First-principles data

formula & case & method & remark & E_c(K) − E_CBM in the undoped host [eV] & energy of the K valence-band valley below the valence-band maximum in the undoped host [eV] & doping-induced change in the energy separation between the valence band maximum and the valence valley at K [eV] \\
\hline
Re-substituted 2H-MoTe₂ (P63/mmc, 12.5% of the Mo sublattice, 1.6×10²¹ dopants/cm³) & bulk van der Waals crystal, ordered neutral dopants, lattice fixed at undoped-host r2SCAN+rVV10 values, mm2 (C2v) site, without spin-orbit coupling & TASK on r2SCAN+rVV10 geometries & not checked against measurements; another form is close in energy, and other methods may prefer it & 0.027 & 0.038 & -0.082 \\